According to r2SCAN meta-GGA, cubic Mn4ZnAgSe8 [F-43m, #216] has a magnetic moment of 1.1 μ_B/atom.
According to r2SCAN meta-GGA, tetragonal Zr5HfSi4 (121) [P4/m, #83] has a WF of 3.7 eV.
At the r2SCAN meta-GGA level, NaSrCu [P-3m1] shows a r2SCAN full-QHA average linear CTE at room temperature of 29.6 ×10⁻⁶ K⁻¹, a proportion of the positive part of the thermal expansion coefficient α at room temperature cancelled by phonons with Grüneisen parameter γ < 0, from the r2SCAN functional of 6 % and a Young's modulus times the square of the r2SCAN mean linear thermal expansion coefficient at room temperature of 10.9 J/(m³ K²).
According to r2SCAN+rVV10, hexagonal ZnHf5Sb3 (11-20) [P6_3/mcm, #193] has a WF of 3.8 eV.
At the phonons alone in r2SCAN, at 300 K level, tetragonal Zr4YN5 [I4/m, #87] shows a r2SCAN electron mean free path at room temperature, including any spin-orbit correction of 5.2 nm and a phonon-limited electrical resistivity at room temperature (r2SCAN, including any spin-orbit correction) of 18.48 μΩ·cm.
At the r2SCAN meta-GGA level, rhombohedral CaZrB2O6 [R-3, #148] shows a V/N of 11 A^3/atom.
At the r2SCAN meta-GGA level, tetragonal SnTi2PbO6 [P4/mmm, #123] shows a V/N of 12 A^3/atom.
According to G0W0 from r2SCAN, monoclinic NbInO4 has a theoretical smallest vertical QP gap minus fundamental QP gap (G₀W₀ without e–h interaction) of 0.15 eV.
According to r2SCAN meta-GGA, hexagonal AlTi2N (10-11) [P6_3/mmc, #194] has a surface energy γ of 2.1 J/m2.
At the r2SCAN+DMFT at 600 K with J = 1.15 eV and no U on the anions level, Sr2FeO4 [I4/mmm] (j: 1.15, double counting: following, bands: r2scan, kelvin: 600, wavelength: 633) shows an Eg from paramagnetic DMFT optics of 0.0 eV, a R(633 nm) from DMFT of 12 %, a DMFT absorption coefficient at 633 nm of 6.8 per μm, a ∫σ_DMFT(ω)dω/∫σ_band(ω)dω for ħω below 0.5 eV of 45 %, a solar absorptance αs of the smooth metallic surface (DMFT) of 79 % and a DMFT-calculated visible light transmission (VLT) through a 10 nm metal layer of 82.1 %.
At the DD-r2SCANH with spin-orbit coupling level, orthorhombic TiGa2O5 [Pnma, #62] shows an energy by which the lowest direct gap exceeds the band gap with the DD-r2SCANH functional of 0.00 eV.
According to r2SCAN with independent particles and HSE06's gap, at long wavelengths, rhombohedral In2Mg3Se6 [R3, #146] has an independent-particle birefringence Δn in the long-wavelength limit of 0.025 and a static refractive index in the independent-particle approximation of 2.31.
According to r2SCAN meta-GGA, monoclinic V2Nb2C3 [C2/m, #12] has a ρ_calc of 6.73 g/cm^3, a formation energy with respect to competing phases of 6 meV atom⁻¹, a cohesive energy of the solid of 7.09 eV atom⁻¹ and a DOS at the Fermi level of 0.50 per eV per atom.
According to r2SCAN meta-GGA, orthorhombic ZrCuKTe3 [Cmcm, #63] has a G of 16 GPa and a Young's modulus of elasticity of 40 GPa.
According to r2SCAN meta-GGA, CaSnGeO5 [P-1] has a theoretical energy gap of 3.4 eV.
According to r2SCANh, monoclinic BiTmSr2O6 [P2_1/c, #14] has a low-frequency dielectric constant of 17.
According to r2SCAN meta-GGA, alpha-Y2Si2O7 has a formation enthalpy of -3.5 eV atom⁻¹.
According to r2SCAN meta-GGA, the (001) surface of Y5AuTe4 [I4/m] has a WF of 3.2 eV.
According to r2SCAN+rVV10, orthorhombic Sn3TlTe4 (100) [Cmmm, #65] has a surface energy γ of 0.4 J/m2.
According to linear response in r2SCAN, monoclinic Ni5La2B4 [C2/m, #12] has an electron-phonon coupling constant λ of 0.38.
According to r2SCAN meta-GGA, orthorhombic InFe2Sc6 [Immm, #71] has a largest atom-resolved magnetic moment of 2.23 μ_B, a Js of 0.08 T, a magnitude of the spin polarization at the Fermi level of 5 % and a FM stabilisation energy against the most favourable competing order of 12 meV per magnetic atom.
At the r2SCAN, harmonic level, PdIn [Pm-3m] shows a lowest Γ-point optical phonon frequency (r2SCAN, negative if imaginary) of 139 cm⁻¹, a highest Γ-point phonon frequency without LO-TO splitting (r2SCAN) of 139 cm⁻¹, an ω_min at cell-doubling q-points (r2SCAN, negative if imaginary) of 51 cm⁻¹, a max. imag. phonon freq. (r2SCAN, listed as negative, 0 if none) of 0 cm⁻¹, a highest lattice vibrational frequency from the r2SCAN meta-GGA of 169 cm⁻¹ and a mean vibrational frequency from the r²SCAN functional of 103 cm⁻¹.
At the r2SCAN meta-GGA level, double perovskite TaInBa2O6 shows a theoretical energy gap of 4.8 eV.
At the r2SCAN meta-GGA level, Y2PdGa [P21/m] shows a V/N of 23 A^3/atom.